Calculated properties

- C2H7N3O2 [#2]: HSE06+D3(BJ) formation energy per atom -0.25 eV atom⁻¹
- La3Cr2N6 [#139], (100)-layered antiferromagnetic order: PBEsol (remark: doubtful: a label or description may not fit the structure that was computed) largest atomic spin magnetic moment 0.617 μB, ΔE vs. ferromagnetic start -9.30 meV per Cr atom
- BaSr2FeO5 [#71], nonmagnetic calculation: PBEsol density of electronic states g(E) within roughly 0.2 eV on either side of the Fermi level 0.756 states/eV per atom, ΔE relative to the FM-initialized calculation 574.2 meV per Fe atom
- spinel Ge2SiN4, ε_biax = -1.5% in the (001) plane: PBEsol volume per atom 9.2 Å^3/atom
- C32H22Br2O2 [#2], at 2 GPa: r2SCAN+D3(BJ) lowest ω_opt(Γ) (< 0 if imaginary) 41.19 cm⁻¹
- InAlB2N4 [#121]: WC calculated bandgap energy 2.74 eV
- CaSbO3 [C2/m]: HSE06 bulk modulus B 148 GPa
- WC-type vanadium(IV) carbide: HLE17 density of electronic states g(E) within roughly 0.2 eV on either side of the Fermi level 0.309 states/eV per atom, ⟨vF⟩ 3.784 10⁵ m/s, near-EF spin polarization 39.49 %, largest atomic spin magnetic moment 1.127 μB